## loss of one I atom from adsorbed SiH3I to the surface, forming SiH3* and I*, on Si-terminated NiSi2(111)
harmonic transition-state theory on RPBE//rev-vdW-DF2 results
remark: the reactant is unbound in this method, so this means little
lg(k_fwd/s⁻¹) at 200 °C: 7.0
lg(k_fwd/s⁻¹) at 300 °C: 7.8
lg(k_fwd/s⁻¹) at 400 °C: 8.4

## amorphous multicomponent oxide with In, Ga and Zn cations in a mole ratio of 1:1:2, O atom (neighbours Ga at 1.92 Å (which has 4 O), Zn at 1.97 Å (4 O), Zn at 1.99 Å (4 O), Zn at 2.05 Å (4 O); 2.48 Å from the defect) at an O vacancy (charge +2; the missing O was bonded to 1 In and 3 Zn; nearest metals Zn at 2.0 Å, Zn at 2.0 Å, Zn at 2.3 Å, In at 2.4 Å and In at 3.3 Å)
r2SCAN results
remark: not checked against measurements; a learned potential made the glass; includes a lasting rearrangement of the glass; without the cell's charged background, about 0.2 eV higher per unit of positive charge; with the core hole its sign may differ
O 1s binding energy shift without final-state effects, relative to the O average in the defect-free film: 0.80 eV
initial-state O 1s core-level shift (CLS) from the same atom's binding energy in the pristine structure: 0.89 eV